DFT results

With r2SCAN meta-GGA, we obtain for a Rh-on-Co substitution in Co3Si (space group P63/mmc) (1/18 substitution) a near-Fermi-level density of states (DOS, window half-width ≈ 0.4 eV) of 1.056 states/eV per atom.
Calculations on a 2D slab of ordered SnS0.5Se1.5 (space group Pmn21) (layer count 1) with HSEsol (remark: doubtful) yield an electron affinity of 5.11 eV.
Calculations on the Sc5S2(001) surface (space group C2/c) (6.2 Å slab) with r2SCAN+D3(BJ)-ATM (remark: doubtful: it includes the strain energy of another functional's geometry) yield a surface energy per unit area of 1.45 J/m^2.
Calculations on the (100) surface of BiPO4 (space group Cmcm) (3.5 Å film) with DFT (PBEsol) yield an electron affinity of 4.09 eV.
Calculations on a neutral vacancy on the Hf sublattice (14-fold site) in Hf6MnAs2 (space group P31m) (supercell of 27 atoms) with DFT (PBEsol) yield a near-Fermi-level density of states (DOS, window half-width ≈ 0.4 eV) of 0.777 states/eV per atom, a total spin magnetic moment of the cell of 0.000 μB and a largest single-site spin moment (m_max) of 0.000 μB.
Calculations on the LaIrPtSi2(100) surface (space group P4/nmm) (8.4 Å slab) with HSE06 hybrid DFT yield a calculated E_gap of 0.00 eV.
With HSE06 hybrid DFT, we obtain for BaZn2AlSn (space group I4mm) a near-Fermi-level density of states (DOS, window half-width ≈ 0.2 eV) of 0.297 states/eV per atom.
With mBEEF, we obtain for a neutral As vacancy in YScAsSe (space group R3m) (28-atom cell, from the pure elements) (remark: doubtful: it includes the strain energy of another functional's geometry) a ΔE_f of 3.82 eV.
Calculations on Mg2ZnHgSSe3 (space group Pm) with HSE06 hybrid DFT yield a calculated E_gap of 1.89 eV.
With r2SCAN meta-GGA, we obtain for Ti2ZnGe3 (space group Amm2) a calculated E_gap of 0.00 eV.
Calculations on Sr2ScO3Cl (space group P4/nmm) with MACE-MPA-0 (machine-learned potential) yield a V/N of 17.3 Å3/atom.
Calculations on a neutral vacancy on the Ni sublattice (next to 5 Fe, 4 Ni and 3 Rh) in Fe4Rh4Ni5 (space group P-1) (supercell of 26 atoms) with DFT (PBEsol) yield a near-Fermi-level density of states (DOS, window half-width ≈ 0.4 eV) of 1.174 states/eV per atom, a near-E_F spin polarization of -15.75 %, a total spin magnetic moment of the cell of 31.8 μB and a largest single-site spin moment (m_max) of 2.873 μB.
Calculations on a Zn-on-Mg substitution (site 3 of 3) in Ca2Mg9La (space group C2/m) (1/27 substitution) with HSE06 hybrid DFT yield a near-Fermi-level density of states (DOS, window half-width ≈ 0.4 eV) of 0.533 states/eV per atom.
With HSE06 hybrid DFT, we obtain for the CsLaTe2(11-20) surface (space group R-3m) (11.7 Å slab) an ionisation energy of 4.48 eV.
Calculations on InSiTe3 (space group P-31m) with r2SCAN+rVV10 yield an a-axis lattice constant of 7.077 Å and a lattice constant c of 7.213 Å.
Calculations on NbOCl2Br (space group C2) with r2SCAN+D3(BJ) yield an a-axis lattice constant of 12.71 Å, a length of lattice vector b of 3.888 Å and a lattice constant c of 10.99 Å.